{"formula": "reaction CH3CH2I* → C2H5* + I* on Ru(0001) precovered with 1.3 COD per nm²", "case": "1.59 nm² cell, cod: 1,5-cyclooctadiene", "xc": "harmonic transition-state theory on RPBE//rev-vdW-DF2", "remark": "further bonds break past the saddle", "log10 of the rate constant of the forward reaction in s⁻¹ at 200 °C": 11.6, "log10 of the rate constant of the forward reaction in s⁻¹ at 300 °C": 11.8, "log10 of the rate constant of the forward reaction in s⁻¹ at 400 °C": 12.0, "log10(k_rev/s⁻¹) at 300 °C, per site at unit coverages": 1.5}
{"formula": "monoclinic HfO2", "sg": "P2_1/c, #14", "case": "pair made of a substitutional calcium impurity at the hafnium site and a substitutional sulfur impurity at the oxygen site, global-minimum configuration found for each charge state", "xc": "r2SCAN meta-GGA", "remark": "not checked against measurements", "min eig(Pij), elastic dipole tensor, q = -2, EF − E_VBM = 0 (positive for expansion) [eV]": 4.4, "elastic dipole tensor, middle principal component, q = -2, EF at VBM, positive if the defect expands the lattice [eV]": 20.9, "highest elastic dipole principal value for the defect with charge -2, Fermi level at the top of the valence band (expansion positive) [eV]": 32.9}
{"formula": "amorphous oxide of In and Zn in the atomic ratio 1:2", "case": "O atom (bonded to 3 In and 2 Zn at 1.95 to 2.48 Å), undefected host, quenched structure no. 7", "xc": "HSE06 on r²SCAN geometries", "remark": "such values missed their lab check; a learned potential made the glass", "¹⁷O quadrupolar coupling constant C_Q [MHz]": 2.23}
{"formula": "vacancy-compensated Ga-doped Pca2₁ ZrO2, Ga on 6.25% of cation sites and vacancies on 1.56% of O sites", "case": "(001) film, -2% biaxial strain, one Zr30Ga2O63 SQS", "xc": "HSE06 on r²SCAN+rVV10 geometries", "remark": "not checked against measurements", "computed band-gap energy (counting any defect levels) [eV]": 5.24}
{"formula": "sub-surface interstitial H below Ni(100) in its ferromagnetic state", "case": "1.8 H atoms/nm², lowest-energy site 2.15–4.3 Å below the surface", "xc": "rev-vdW-DF2", "largest host-lattice atomic displacement u_max [Å]": 0.06, "E_strain(host) [eV]": 0.07}
{"formula": "gaseous Cu(acac)(PMe3)", "case": "name: (acetylacetonato)(trimethylphosphine)copper", "xc": "binary-encounter-Bethe (BEB) theory on G0W0 levels//ωB97X-D3(BJ)", "remark": "not checked against measurements", "electron collisional ionisation rate coefficient in a Maxwellian plasma with kT_e = 2 eV [m³/s]": 1.3e-15, "electron collisional ionisation rate coefficient in a Maxwellian plasma with kT_e = 3 eV [m³/s]": 8.1e-15, "electron collisional ionisation rate coefficient in a Maxwellian plasma with kT_e = 5 eV [m³/s]": 4.6e-14, "electron collisional ionisation rate coefficient in a Maxwellian plasma with kT_e = 10 eV [m³/s]": 2.3e-13}
{"formula": "amorphous oxide of In and Ga in the atomic ratio 1:2", "case": "Ga atom (bonded to 4 O; to 5 O without the defect; 2.23 Å from the defect) at an O vacancy holding one H (charge -1; as H on metal; the missing O was bonded to 1 In and 3 Ga; nearest metals Ga at 1.7 Å, Ga at 1.9 Å, Ga at 2.2 Å, In at 2.5 Å and Ga at 3.4 Å)", "xc": "LAK on r²SCAN geometries", "remark": "such values missed their lab check; a learned potential made the glass; it may ionize in a larger cell; metals trap two of the electrons, and in HSE06 such forms are almost never as stable as charge +1", "⁷¹Ga NMR quadrupolar coupling parameter C_Q [MHz]": 20.4}
{"formula": "gaseous WO2(SiHCl2)Cl", "xc": "ωB97X-D3(BJ)", "dipole moment μ [D]": 1.09}